formula & symmetry & case & functional & remark & result & lab value \\
\hline
trigonal Ti$_2$NS$_2$ & P$\bar{3}$m1 & - & r2SCAN meta-GGA & - & net magnetic moment 0.0 μB/atom & - \\
MoO3·H2O & P-1 & - & r2SCAN meta-GGA & - & bulk modulus 30 GPa & - \\
orthorhombic K$_2$NaSr$_2$GaAs$_2$Te$_2$ & Ibam & - & r2SCAN meta-GGA & - & formation energy -1.1 eV/atom & - \\
monoclinic Ge$_2$MoO$_7$ & Cm & - & r2SCAN meta-GGA & - & shear modulus 16 GPa; Young's modulus 36 GPa & - \\
cubic silver zinc fluoride (Ag$_2$ZnF$_4$) & Fd$\bar{3}$m & - & r2SCAN meta-GGA & - & formation energy -1.7 eV/atom & - \\
monoclinic copper indium molybdenum oxide (CuInMo$_2$O$_8$) & C2/m & - & r2SCAN meta-GGA & - & formation energy -1.8 eV/atom & - \\
Hf3CO4 & R-3m & (10-17) surface & r2SCAN meta-GGA & - & surface energy 1.3 J/m2 & - \\
tetragonal hafnium nickel ruthenium antimonide (Hf$_2$NiRuSb$_2$) & I$\bar{4}$2d & (1 1 2)-oriented surface, NM calculation & r2SCAN meta-GGA & may be polar & surface energy 1.8 J/m2 & - \\
monazite-type BiAsO$_4$ & - & - & HSE06 hybrid DFT & - & formation energy -1.3 eV/atom & BiAsO4 (phase not stated): formation enthalpy = -795.21 kJ/mol (298.15 K) \\
rhombohedral cesium tin oxide (Cs$_2$Sn$_2$O$_3$) & R$\bar{3}$m & (0001)-oriented surface & r2SCAN meta-GGA & - & ionization energy 2.6 eV & - \\
hexagonal Zr$_5$Sb$_3$O(11$\bar{2}$2) & P6$_3$/mcm & - & r2SCAN meta-GGA & - & surface energy 1.0 J/m2 & - \\
trigonal Ce$_2$Y$_4$Zr$_3$O$_{14}$Cl$_2$F$_2$ & P$\bar{3}$m1 & - & r2SCAN+rVV10 & - & calculated band gap 2.2 eV & - \\
orthorhombic Li$_3$AsO$_4$ & Pmn2$_1$ & - & r2SCAN+rVV10 & - & shear modulus 41 GPa; Young's modulus 104 GPa & - \\
monoclinic zinc manganese iron oxide (Zn$_4$Mn$_3$Fe$_4$O$_{16}$) & Cm & - & r2SCAN+U & - & formation energy -1.7 eV/atom & - \\
tetragonal zinc cobalt sulfide (ZnCoS$_2$) & I$\bar{4}$2d & neutral missing sulfur atom, in the sulfur-rich limit & r2SCAN meta-GGA & - & formation energy 4.2 eV & - \\
hexagonal niobium arsenide (Nb$_5$As$_6$) & P$\bar{6}$m2 & - & r2SCAN meta-GGA & - & net magnetic moment 0.0 μB/atom & - \\